Calculated properties

crystal & space group & case & functional & remark & result \\
\hline
rutile titanium dioxide & P4₂/mnm & substitutional osmium on the titanium site (Os_Ti), charge +1, spin 3/2, about D2h symmetry, nucleus: Ti with 6 O at 1.93 to 2.00 Å, 3.59 Å from the atom with the most spin, mean of 4 alike & DD-PBE0 on HSE06 geometries & - & net unpaired spin inside the atomic Voronoi polyhedron 0.016 electrons \\
perovskite-phase BaTiO₃ with La occupying 6 of the Ba sites and Al occupying 6 of the Ti sites in 8 formula units & - & one quasi-random cell, stress-free, space group Ama2, pseudocubic axes a ≤ b ≤ c & PBEsol on r2SCAN+rVV10 geometries & not checked against measurements & mean Z*aa(Al) 2.97 e; mean Born effective charge Z*bb of Al 3.24 e; ⟨Z*cc⟩ of Al 3.24 e; mean Z*aa(Ti) 6.73 e; mean Born effective charge Z*bb of Ti 5.41 e; ⟨Z*cc⟩ of Ti 5.41 e \\
monoclinic gallium(III) oxide & - & silicon–lithium defect pair (Si_Ga–Li_Ga), charge +1, spin 1, on the Ga site with 4 O at a mean 1.84 Å and the Ga site with 4 O at a mean 1.84 Å, about C1 symmetry, nucleus: Ga with 6 O at 1.91 to 2.09 Å, 2.0 Å from the atom with the most spin & DFT-HSE06 & - & net unpaired spin inside the atomic Voronoi polyhedron -0.007 electrons; s-orbital spin population in the atom's PAW sphere -0.004 electrons; PAW-sphere p spin population of the atom -0.007 electrons \\
amorphous Ga-Zn-O with Ga:Zn = 1:1 & - & O atom (bonded to 2 Ga and 1 Zn; 3.55 Å from the defect) at an O vacancy (charge 0; the missing O was bonded to 1 Ga and 3 Zn; nearest metals Zn at 1.5 Å, Zn at 1.6 Å, Zn at 1.9 Å, Ga at 1.9 Å and Zn at 3.7 Å) & DFT-r2SCAN & such values missed their lab check; a learned potential made the glass; the sign means little, as η is near 1 & ¹⁷O C_Q -4.49 MHz; electric field gradient asymmetry parameter 0.97 \\
second transition state in the aqueous cleavage of the Hf-N bond of Hf(NH2)3-NHHf(NH2)3 (a cluster model of a nitrogen-rich nitride of Hf) by HF2⁻ & - & 3 further explicit waters, etchant at 1 mol/L, a path on which the metal first binds the new group; at this point: H transfer & ωB97M-V/SMD//B3LYP-D4 & - & Wiberg index of the scissile Hf–N bond to the leaving group 0.51; IAO partial charge of the central Hf 1.59 e; intrinsic atomic orbital (IAO) charge of the departing nitrogen -0.99 e \\
clean α-Al₂O₃(11̄02) surface & - & S atom (bonded to H and C, and to Al of the surface; donating an H bond to O) of intact adsorbed EtSH, coverage 0.82 per nm² & r2SCAN on r2SCAN+rVV10 geometries & at best metastable, as a reacted form is lower & Bader charge on S in the ground state -0.33 e; Bader charge on S in the core-hole state, including the charge of the hole -0.21 e; number of electrons gained by the adsorbate on core-hole formation from Bader analysis, which overestimates the charge transfer 0.21 \\
wurtzite-structure ZnO containing 8.33 at.% sodium and 8.33 at.% boron relative to total cations & - & stress-free, one quasi-random Zn40Na4B4O48 cell & DFT-r2SCAN & not checked against measurements & static dielectric constant perpendicular to c at fixed strain 9.07; clamped static relative permittivity along the c axis 10.60 \\
tantalum (Ta) & P4₂/mnm & hydrogen diffusing interstitially & PBEsol on rescaled r2SCAN geometries & the same calculation in r2SCAN missed its lab check on activation energies & classical migration barrier in the [001] direction (no zero-point correction) 0.49 eV; energy barrier for [001] diffusion with zero-point vibrational energy from r2SCAN 0.47 eV \\
Si0.5Ge0.5(100)-(2×1), with one H on each dimer atom & - & reaction Si-H* + ZrCp(NMe2)3 → Si-Zr(C5H5)(NMe2)2* + HNMe2 (ligand exchange on a hydrogen-ended surface), 1.22 nm² cell & r2SCAN+rVV10 & not checked against measurements; a lower path may exist; one random arrangement of the alloy & Ea (relative to the adsorbed state) 0.52 eV; relative energy of the transition state (zero = separated reactants) -0.15 eV; reverse barrier height with respect to the products in their adsorbed state 0.57 eV; overall activation energy, largest rise from any state to a later one, with desorption included 0.52 eV \\
Pb at the Cu(111)/β-Si₃N₄(0001) coincidence interface & - & most stable site, one solute atom per 0.50 nm², matched at 9:1 surface cells, rotated by 0°, Si3N4 strained by -0.3% and -0.3% & DFT-r2SCAN & an idealized interface, with no sites tried inside the Si3N4 & smallest Pb-Cu spacing around the Pb solute 2.58 Å; smallest Pb-N spacing around the Pb solute 3.16 Å; smallest Pb-Si spacing around the Pb solute 3.36 Å; Bader charge of the lead solute 0.28 e; Voronoi cell volume of the Pb solute 15.7 Å3 \\
the gas-phase dissociative ionization e⁻ + LaH(iPr)2 → LaH(iPr)⁺ + iPr + 2 e⁻ & - & - & r2SCAN-D4//ωB97X-D3(BJ) & not checked against measurements & thermochemical onset at 0 K 7.26 eV \\
amorphous Ta₂O₅ surface with OH at an areal density of 4.7 nm⁻² & - & O atom (in C9H21O3Ti; bonded to C and Ti; accepting an H bond from O; one of 3 alike) of the adsorbed product of the step O-H* + Ti(OiPr)4 → O-Ti(OiPr)3* + iPrOH, coverage 0.79 per nm² & r2SCAN+rVV10 & one small patch, and a learned potential made the glass; the surface is metastable, as it has a lower form; the product may have lower forms & d(O–C) 1.43 Å; d(O–Ti) 1.82 Å; accepted H-bond length (H···acceptor, O donor) 1.93 Å; height relative to the topmost heavy atom of the surface before adsorption 1.0 Å \\
gaseous ScCl3(py)⁺ & - & doublet, cation of: trichloro(pyridine)scandium & ωB97X-D3(BJ) & - & net atomic charge of scandium in the Hirshfeld scheme 0.65 e; minimum Hirshfeld charge on a single Cl atom -0.17 e; maximum Hirshfeld atomic charge q_max(Cl) 0.02 e; Hirshfeld population charge on the pyridine ligand 0.48 e; Hirshfeld spin density on Sc 0.01; minimum stockholder (Hirshfeld) spin population at an individual Cl atom 0.00 \\
outward F diffusion at Rh(111) & - & the most weakly bound atom of an adsorbed layer of 5.3 F atoms/nm² (3 per cell), with the others left on the surface, from its most stable site 2.15 to 4.3 Å deep to that on the surface & r2SCAN+rVV10 + harmonic transition-state theory on rescaled rev-vdW-DF2 geometries and vibrations & not checked against measurements; the slab may have a lower magnetic state; a host atom moved far off its site; metastable, as a structure with a displaced host atom lies lower; a lower route may have been missed & rate constant at 200 °C expressed as log₁₀(k/s⁻¹) 0.5; rate constant at 300 °C expressed as log₁₀(k/s⁻¹) 2.5; rate constant at 400 °C expressed as log₁₀(k/s⁻¹) 4.0 \\
amorphous Si₂N₂O with NH₂, OH and NH at 1.7, 3.4 and 3.4 per nm² respectively & - & recoil ejection of NH from the surface, kick along the outward normal to the group NH as a whole, which has 2 N-Si bonds to the surface and whose N lies 1.94 Å below the highest atom, 1.18 nm² cell at 0 K & r2SCAN molecular dynamics & not checked against measurements; a learned potential made the glass & estimated outward kinetic energy of the ejected NH after a recoil of 10.66 eV 0.83 eV \\
Ta solute at the Σ17(410)[001] STGB in fcc Cu & - & substituting for Cu, 3.79 solute atoms per nm² & r2SCAN + Landauer transport & this method missed its lab check on pure metals' clean boundaries; may not be converged & change in specific resistance relative to the clean grain boundary 0.443 fΩ m²; specific resistance 0.572 fΩ m²; average electron reflection coefficient 39.4 %; ballistic Landauer conductance per unit area 0.6886 ×10¹⁵ S/m² \\